Computed values

compound; symmetry; system; experimental value; functional; remark; result
Th3Si2 (thorium silicide); P4/mbm, No. 127; -2% biaxial strain in the (100) plane; "unstrained Th3Si2 (P4/mbm): density = 9.8 g/cm³ (X-ray); unstrained Th3Si2 (tetragonal, P4/mbm): a = 7.835, c = 4.154 Å"; r2SCAN; -; "lattice constant c 4.086 Å; density 9.970 g/cm³; mean distance to the nearest neighbour 2.844 Å; shortest distance from Th to its first shell of neighbours 3.072 Å; longest distance from Th to its first shell of neighbours 3.557 Å; strain normal to the (100) plane 1.426 %"
Y2SrTiO6 (yttrium strontium titanium oxide); R32, No. 155; at 8 GPa; -; PBEsol; -; theoretical smallest direct gap 2.355 eV
Cu3Au-type MnZn3; -; -; -; PET-OMat-S (machine-learned potential); not the ground state; bulk modulus 168 GPa
zinc metastannate; R32, No. 155; -; -; PBE; doubtful; elastic constant C12 136.5 GPa
Si4CGe3; Amm2, No. 38; +1.5% uniaxial strain along [100]; -; PET-OMAD-S (machine-learned potential); -; "energy relative to the unstrained cell 1.653 meV/atom; uniaxial stress, positive in tension 1.948 GPa"
Cs2AuAsCl6; P4/mmm, No. 123; -; -; PET-MAD-S 1.6 (machine-learned potential); -; energy of formation -1.3 eV per atom
GeSiN2O; P21; -1% biaxial strain in the (100) plane; -; PBE; -; strain normal to the (100) plane 0.566 %
PtSnSSe3; P3m1, No. 156; -; -; PBE+D3(BJ); doubtful; density of states within about 0.2 eV of the Fermi level 0.087 states/eV per atom
Ti2Ru4PtAl3; R3m; -; -; r2SCAN; -; volume 14 Å³ per atom
Cu-W compound CuW3; Fm-3m, No. 225; -; -; LAK; -; density of states at the Fermi level 1.051 states/eV per atom
yttrium oxide; P21/m, No. 11; +1.5% biaxial strain in the (010) plane; unstrained Y2O3 (cubic, Ia-3): band gap = 5.6 eV; LDA; -; theoretical smallest direct gap 2.647 eV
Ir7Ni; C2/m; +2.4% biaxial strain in the (100) plane, other dimensions held; -; PBEsol; -; "mean distance to the nearest neighbour 2.703 Å; shortest distance from Ir to its first shell of neighbours 2.695 Å; longest distance from Ir to its first shell of neighbours 2.762 Å"